First-principles data

According to r²SCAN, BaNb7O9 (P4/mmm) has an energy of formation of -2.52 eV/atom. At the r2SCAN+rVV10 level, La2Bi4O6Te3 (C2/m) shows an energy of formation of -1.78 eV/atom. According to r²SCAN, Li2MnTe2 (P-42m) has an energy of formation of -0.87 eV/atom. At the r²SCAN level, RbZnIn2P3 (P42/mmc) shows an energy of formation of -0.42 eV/atom. At the r2SCAN+D3 level, ZrNI (P21/c) shows an energy of formation of -1.66 eV/atom. At the r²SCAN level, delafossite CuRhO2 (R-3m) shows an energy of formation of -0.81 eV/atom. At the PBE level, K2Zn3S4 (Ibam) shows an energy of formation of -0.97 eV/atom. At the r2SCAN+rVV10 level, Tl3Ac2Br15 (R32) shows an energy of formation of -1.19 eV/atom. According to r2SCAN+U, CuCoF6 (C2/c) has an energy of formation of -1.89 eV/atom. At the r2SCAN+rVV10 level, B2O3 (C2) shows an energy of formation of -2.55 eV/atom. In experiments on B2O3 (phase not stated), the formation enthalpy is -1263.6 kJ/mol (298 K). At the r²SCAN level, Na3BiO4 (C2/m) shows an energy of formation of -1.51 eV/atom. Measurements on Na3BiO4 (P2/c) find a formation enthalpy of -288 kcal/mol, or -1.56 eV/atom (298 K). According to r²SCAN, Li2CuGe (P4/nmm) has an energy of formation of -0.29 eV/atom.